1. amorphous-phase La2Si2O7, reaction Si-O + H2O → Si-OH + H-O of one molecule with one Si-O bond, at one 1.62 Å bond picked for a low product, with the attacked Si bonded to 4 O, and the leaving O to 1 Si and 2 La at angles of 100° and 145° to the bond: r²SCAN+rVV10 (remark: this method missed its lab check on reaction energies; a learned potential made the glass; other bonds change too; the search is unsure in glasses with a metal) ΔG of reaction at 25 °C, 1 bar per gas -0.83 eV, ΔG of reaction at 400 °C, 1 bar per gas -0.19 eV, ΔG of reaction at 900 °C, 1 bar per gas 0.62 eV
2. the gas-phase dissociative ionization e⁻ + PH2(NH2) → PH(NH2)⁺ + H + 2 e⁻: PBE0-D3(BJ)//ωB97X-D3(BJ) (remark: not checked against measurements) 0 K thermochemical limit for the reaction 10.55 eV
3. pseudomorphic Au on Ta(110), 3 monolayers: r²SCAN+rVV10 work function (WF) 5.24 eV, shortest distance between the first layer and substrate Ta atoms 2.79 Å, Bader charge q per atom, first atomic layer -0.43 e, layer-resolved Hirshfeld spin moment per atom of the top layer, absolute value 0.00 μB, surface-layer d-band centre with respect to the Fermi level -3.50 eV
4. In-Ga-O in the amorphous phase (In:Ga at. ratio 1:2), Ga atom (bonded to 5 O; 2.49 Å from the defect) at interstitial H (charge +1; as a hydroxyl; nearest metals Ga at 2.5 Å, Ga at 2.6 Å, In at 2.7 Å, Ga at 2.7 Å and In at 2.9 Å): DFT-r2SCAN (remark: not checked against measurements; a learned potential made the glass; includes a lasting rearrangement of the glass; without the cell's charged background, about 0.2 eV higher per unit of positive charge; with the core hole its sign may differ) Ga 1s binding energy shift without final-state effects, relative to the Ga average in the defect-free film 0.07 eV, Ga 1s binding energy shift in the initial-state approximation, relative to the same atom without the defect 0.19 eV
5. transition state of the gas-phase abstraction Mo(N(CH3)2)4 + H → Mo(CH3NCH2)(N(CH3)2)3 + H2, doublet path: ωB97X-D3(BJ) r(C–H) for the bond being broken 1.46 Å, C–H Mayer BO (bond being broken) 0.37, hydrogen–hydrogen separation in the developing bond 1.07 Å, Mayer bond order of the forming H-H bond 0.37
6. a-Si3N4 surface bearing 4.3 NH2 groups and 4.3 NH groups per nm², reaction N-H* + Ru(dmpd)2 → N-Ru(dmpd)* + Hdmpd (Ru(dmpd)2 = bis(2,4-dimethylpentadienyl)ruthenium) at a full inhibitor layer of acetylacetone (enol) (bound by Hacac + NH2* → C5H7O2* + NH3; 3.4 per nm²), 1.16 nm² cell: ωB97M-V//r²SCAN+rVV10 (remark: not checked against measurements; from a constrained structure, not a true saddle; its edge-sharing tetrahedra may be unusually reactive; one patch of a glass that a learned potential made; the slab has a lower form) energy of the transition state with respect to the separated reactants 9.31 eV, activation energy from the adsorbed state 10.11 eV, ΔETS, inhibited minus uninhibited surface, each at its best site 8.73 eV
7. individual Cu atom on a free-standing 1H-MoSe2 monolayer in which O occupies one Se site of the upper Se plane, where it lands from below: r²SCAN+rVV10 (remark: this method missed its lab check) Δz from the sheet mid-plane (positive upward) -2.87 Å
8. TiO2 (rutile), (100) film at +1% biaxial strain, space group C2/m: DD-PBE0 on r²SCAN+rVV10 geometries (remark: not checked against measurements; its symmetry isn't settled) calculated Eg 2.99 eV
9. α-cristobalite SiO2(101) surface with a single-silanol density of 4.9 nm⁻², reaction O-MoCl4* + HCOOH → O-MoCl3(O2CH)* + HCl (co-reactant's ligand exchange; following O-H* + MoCl5 → O-MoCl4* + HCl; the grafted Mo is bonded to one O of the surface), 1.63 nm² cell: HSE06-D3(BJ)//r²SCAN+rVV10 with a CCSD(T) cluster correction (remark: r2SCAN+rVV10 missed its lab check on barriers; a lower path may exist) activation barrier relative to the adsorbed state 0.88 eV, ETS − E(separated reactants) 0.00 eV, energy barrier of the reverse surface reaction, from adsorbed products 0.17 eV
10. gaseous Mo(C4H6)(CO)⁺, doublet, cation of: (butadiene)(carbonyl)molybdenum: ωB97X-D3(BJ) (remark: a ground state's spin is unsure) E_ZPE 2.641 eV
11. Mn(NH3)2(H2O)4³⁺ (aq), octahedral, quintet: ωB97M-V/SMD//B3LYP-D4 with 12 explicit outer waters total charge on the outer waters from IAO population analysis 0.68 e
12. Ge(110) with adsorbed H covering the rest of the surface, band of the Ge-P stretch of PH2 bonded to Ge (mixed with the motion of the slab's own bonds; one mode per cell) at the reacting site after the step PH3(g) → PH2* + H* (at two bonded surface atoms (bare Ge and bare Ge)), 1.4 nm² cell: rev-vdW-DF2 (remark: the product may have lower forms) harmonic vibrational wavenumber ν̃ 321 cm-1
13. the reaction Ru(C6H6)(tmm)* + O* → Ru(cyclo[CCHCHCHCHCH])(tmm)* + OH* on Ru(0001), tmm: trimethylenemethane: rev-vdW-DF2 (remark: this method missed its lab check) activation energy Ea (reference: reactants adsorbed separately) 1.54 eV
14. decomposition of surface-bound Ta(CO)2 to surface-bound Ta(CO) and CO on silicon-terminated TaSi2(10-12): r²SCAN+rVV10//rev-vdW-DF2 (remark: this method puts whole depositions too far uphill; the surface itself rearranges) reaction energy relative to isolated adsorbed species, without coadsorbate interactions -0.28 eV
15. Mn in place of W at the WSi2(110) (tetragonal) / TiN(111) (Ti-terminated) coincidence interface, one solute atom per 0.71 nm², matched at 4:9 surface cells, rotated by 0.2°, TiN strained by 1.2% and 0.4%: DFT-r2SCAN (remark: not checked against measurements; an idealized interface, with no sites tried inside the TiN; the conductor would break within itself first) surface segregation energy of a substitutional solute from bulk WSi2 onto the WSi2 fracture surface (< 0 when bound) -1.52 eV
16. amorphous 10:1:1 indium-gallium-zinc oxide, O atom (bonded to 4 In at 2.07 to 2.30 Å), defect-free, quenched sample 2: DFT-r2SCAN (remark: such values missed their lab check; a learned potential made the glass) ¹⁷O QCC (C_Q) 1.35 MHz, asymmetry parameter of the nuclear quadrupole interaction 0.86
17. amorphous 1:3:2 indium-gallium-zinc oxide, Ga atom (bonded to 4 O; 3.01 Å from the defect) at interstitial H (charge -1; as a hydroxyl; nearest metals Zn at 2.2 Å, Ga at 2.5 Å, Ga at 2.7 Å, In at 2.8 Å and Ga at 3.0 Å): DFT-r2SCAN (remark: such values missed their lab check; a learned potential made the glass; it may ionize in a larger cell; metals trap two of the electrons, and in HSE06 such forms are almost never as stable as charge +1; includes a lasting rearrangement of the glass) ⁷¹Ga quadrupole coupling constant (C_Q) -17.6 MHz, asymmetry parameter of the nuclear quadrupole interaction 0.47
18. Ga-Zn-O in the amorphous phase (Ga:Zn at. ratio 5:1), Ga atom (neighbours O at 1.85, 1.88 and 1.90 Å; nearest metal Ga at 2.97 Å; 1.68 Å from the defect) with the most spin in its sphere at an O vacancy (charge +1; the missing O was bonded to 3 Ga; nearest metals Ga at 1.7 Å, Ga at 1.8 Å, Ga at 2.3 Å, Ga at 3.4 Å and Ga at 3.4 Å): LAK on r²SCAN geometries (remark: a learned potential made the glass; this form is never the stable one in HSE06) integrated s spin density within the atom's PAW sphere 0.108 electrons, p component of the local spin magnetization in the PAW sphere 0.104 electrons, net spin of d character in the atom's projector augmented-wave sphere 0.010 electrons
19. gaseous HfCp, name: (cyclopentadienyl)hafnium: r²SCAN-D4//ωB97X-D3(BJ) (remark: not checked against measurements) vertical ionisation energy (VIE) 5.97 eV, EA_v 0.42 eV
20. gaseous Ta(NtBu)(NMe2)3⁺, doublet, cation of: (tert-butylimido)tris(dimethylamido)tantalum: ωB97X-D3(BJ) E_ZPE 10.183 eV
21. H interstitial in amorphous In2O3, 180-atom sample no. 4: DFT-HSE06 (remark: a learned potential made the glass; not checked against measurements; the RPA puts such levels lower in energy; the trap may ionise in a larger cell) trap depth below EC of the (+1/-1) level, with the energetically preferred site taken for each charge -0.87 eV
22. tetragonal tungsten silicide in I4/mmm, vacancy-mediated migration of Sn, on Si's site, paired with a vacancy of Si, rich limits set by the pure elements or spontaneous vacancies, ignoring other compounds: RPBE on r²SCAN geometries (remark: the same calculation in r2SCAN missed its lab check; may not be converged with the cell's size; diffusion in real samples may be far faster) activation energy for diffusion including vacancy formation in the tungsten-rich limit 1.68 eV, activation energy for diffusion including vacancy formation in the silicon-rich limit 2.14 eV
23. the gas-phase dissociative electron attachment e⁻ + GeMe3(OSiMe3) → GeMe3⁻ + OSiMe3: ωB97M-V//ωB97X-D3(BJ) (remark: not checked against measurements) 0 K thermochemical limit for the reaction 3.56 eV
24. cubic elemental rhodium in Fm-3m, (553)-oriented surface, unreconstructed, vicinal to (111): RPBE on rescaled PBEsol geometries (remark: not checked against measurements) E_surf 2.00 J/m2
25. monoclinic zirconium(IV) oxide in P21/c, Si_{Zr}–O_{i} pair, in its lowest form at each charge: DFT-HSE06 (remark: the supercell may bias an open shell's anisotropy; not checked against measurements) CTL (+1/0) referenced to the valence band edge, cell volume changed hydrostatically by -1.5% 1.317 eV, CTL (+1/0) referenced to the valence band edge, cell volume changed hydrostatically by +1.5% 1.357 eV, defect level E(+1/0) − Ev, (001) biaxial strain of +2% 1.152 eV, thermodynamic transition level ε(+1/0) relative to the valence band maximum, uniaxial stress along [100] giving -1% strain 1.401 eV, thermodynamic transition level ε(+1/0) relative to the valence band maximum, uniaxial stress along [100] giving +1% strain 1.246 eV
26. orthorhombic In1 Na2 in C2221, r2SCAN structure, axes a < c < b: PBEsol + Boltzmann transport with a constant mean free path (remark: not checked against measurements; its Fermi surface is small, so slight doping could change this greatly) transverse orbital magnetoresistance ratio averaged over three axes for field times mean free path of 100 T nm 4.6 %, transverse orbital magnetoresistance ratio averaged over three axes for field times mean free path of 1000 T nm 170 %, longitudinal Lorentz-force magnetoresistance Δρ/ρ0 (three-axis mean, B × mean free path = 100 T nm) 1.4 %, longitudinal Lorentz-force magnetoresistance Δρ/ρ0 (three-axis mean, B × mean free path = 1000 T nm) 14 %
27. amorphous In-Ga-Zn oxide (In:Ga:Zn = 1:3:6), Zn atom (bonded to 4 O; 2.59 Å from the defect) at interstitial H (charge +1; as a hydroxyl; nearest metals Ga at 2.4 Å, Zn at 2.4 Å, Zn at 2.6 Å, Ga at 3.2 Å and Zn at 3.4 Å): HSE06 on r²SCAN geometries (remark: such values missed their lab check; a learned potential made the glass; the sign means little, as η is near 1) ⁶⁷Zn quadrupole coupling C_Q (eQV_zz/h) 33.8 MHz
28. clean (111) surface of copper, Hf atom (bonded to 2 Cl and 10 C) of intact adsorbed HfCp2Cl2, coverage 1.14 per nm²: r²SCAN on r²SCAN+rVV10 geometries (remark: a charge-transfer final state, so the main line may lie higher) Q_Bader of Hf (final state, incl. core-hole charge) 1.92 e, Bader electrons gained by the adsorbate upon core-hole creation (overestimates the charge transfer) 0.87
29. reaction [Pt(NH3)(H2O)3]²⁺ + NH3 ⇌ [Pt(NH3)2(H2O)2]²⁺ + H2O in aqueous solution: r²SCAN-D4/SMD//B3LYP-D4 with 12 explicit outer waters (remark: the same calculation in ωB97M-V/SMD missed its lab check; the method's mean absolute error on like measurements is 1.9 log units) log K for binding at 25 °C 10.1
30. wurtzite GaN in P63mc, Na on Ga's site, charge -1, spin 1/2, about Cs symmetry, nucleus: Ga with 4 N at 1.93 to 1.94 Å, 1.94 Å from the atom with the most spin, mean of 2 alike: r²SCAN on HSE06 geometries (remark: the isotropic part lacks core polarization; in a test radical the isotropic part was over 25% off the all-electron value) isotropic hf interaction constant a of ⁶⁹Ga -95.3 MHz, b(⁶⁹Ga) (axial hf term, A∥ = a + 2b) 1.27 MHz
31. dissociative electron attachment to gas-phase TeF4 yielding F⁻ and TeF3: B2GP-PLYP-D3(BJ)//ωB97X-D3(BJ) (remark: not checked against measurements) 0 K thermochemical limit for the reaction 0.95 eV
32. the gas-phase ion-pair formation e⁻ + IrCp → Ir⁻ + Cp⁺ + e⁻: B2GP-PLYP-D3(BJ)//ωB97X-D3(BJ) (remark: not checked against measurements) 0 K thermochemical limit for the reaction 9.77 eV